{"compound": "rubidium thallium telluride Rb3TlTe2", "space_group": "Ibam", "method": "r2SCAN+rVV10", "m*h,∥c [m_0]": 1.5, "effective hole mass parallel to a [m_0]": 2.2, "mh* (∥ b) [m_0]": 3.9}
{"compound": "cerium promethium samarium nitride CePm2SmN4", "space_group": "P2/m", "method": "r2SCAN", "shortest Ce–N distance [Å]": 2.49, "shortest Sm–N distance [Å]": 2.53, "shortest Pm–N distance [Å]": 2.54}
{"compound": "Co2FeGeO6", "space_group": "R3", "method": "r2SCAN+U", "K0 [GPa]": 217}
{"compound": "samarium rhodium germanide Sm2Rh3Ge5", "space_group": "Ibam", "method": "r2SCAN", "occupation n_4p per Ge atom": 2.7, "centre of gravity of the occupied Ge 4p states with respect to the Fermi energy [eV]": -3.55}
{"compound": "Ba2Sr2Au3", "space_group": "I213", "method": "r2SCAN", "average interband dielectric loss factor ε″ over the 800–2500 nm band": 34}
{"compound": "Li3NpCl8", "space_group": "R-3m", "method": "r2SCAN+rVV10", "atomic volume [Å^3/atom]": 23.3}
{"compound": "MnRuRhGa intermetallic", "space_group": "F-43m", "method": "r2SCAN", "occupation n_3d per Mn atom": 5.5, "centre of gravity of the occupied Mn 3d states with respect to the Fermi energy [eV]": -2.83, "occupation n_4d per Ru atom": 7.5, "centre of gravity of the occupied Ru 4d states with respect to the Fermi energy [eV]": -2.38, "occupation n_4d per Rh atom": 8.4, "centre of gravity of the occupied Rh 4d states with respect to the Fermi energy [eV]": -2.89}
{"compound": "barium vanadium oxide BaVO3", "space_group": "Pm-3m", "method": "r2SCAN+U", "reflection dip wavelength λ_dip [nm]": 390, "reflectance at the dip [%]": 13}
{"compound": "cesium rubidium iridium oxide Cs2Rb2IrO4", "space_group": "C2/m", "method": "HSE06", "theoretical direct band gap [eV]": 2.38}
{"compound": "CoP4O12", "space_group": "P-1", "method": "r2SCAN+U shifted to the HSE06 gap", "theoretical optical absorption onset relative to Eg [eV]": 0.01, "threshold energy for direct absorption of 10 per micrometer [eV]": 2.32, "optical absorption coefficient for vertical transitions at a wavelength of 589 nm [per μm]": 0.00, "limiting efficiency of a 0.5-micrometre-thick solar cell based on the direct absorption spectrum [%]": 16.4}
{"compound": "zinc-blende CoO", "space_group": "F-43m", "method": "r2SCAN+U", "me* (DOS) [m_0]": 0.38, "300 K effective density of conduction-band states NC [cm^-3]": 5.9e+18, "splitting between the lowest CB and the next like-spin CB [eV]": 1.23, "mh [m_0]": 3.3, "valence-band density-of-states effective mass [m_0]": 8.8, "effective DOS Nv (T = 300 K) [cm^-3]": 6.6e+20}
{"compound": "calcium zirconium tungsten oxide Ca2ZrWO6", "space_group": "P21/c", "method": "r2SCAN+U", "single-crystal elastic constant C44 [GPa]": 78.7, "single-crystal elastic constant C55 [GPa]": 57.1, "single-crystal elastic constant C66 [GPa]": 106, "single-crystal elastic constant C15 [GPa]": 3.9, "single-crystal elastic constant C25 [GPa]": 3.7, "single-crystal elastic constant C35 [GPa]": 7.0}
{"compound": "sodium cobalt zirconium fluoride NaCoZr2F11", "space_group": "C2/m", "method": "r2SCAN+U", "Co quadrupolar coupling magnitude [MHz]": 93.8, "position of the highest-frequency peak in the cobalt NQR spectrum [MHz]": 19.9, "electric field gradient Vzz at Zr [×10²¹ V/m²]": 6.00, "electric field gradient asymmetry η at the zirconium nucleus": 0.89, "Zr quadrupolar coupling magnitude [MHz]": 25.5, "position of the highest-frequency peak in the zirconium NQR spectrum [MHz]": 6.88}
{"compound": "CoNiGa2 intermetallic", "space_group": "P4/mmm", "method": "r2SCAN", "net spin moment [μ_B/atom]": 0.29}
{"compound": "BaAu4Bi2 intermetallic", "space_group": "I4/mmm", "method": "r2SCAN+rVV10", "Im ε_inter at ħω = 0.5 eV": 78, "Im ε_inter at ħω = 0.75 eV": 46, "Im ε_inter at ħω = 1 eV": 25, "Im ε_inter at ħω = 1.25 eV": 18, "Im ε_inter at ħω = 1.5 eV": 18, "Im ε_inter at ħω = 2 eV": 14}
{"compound": "Ti2VPt5 intermetallic", "space_group": "Ibam", "method": "r2SCAN", "shortest V–Pt distance [Å]": 2.61, "shortest Ti–Pt distance [Å]": 2.65}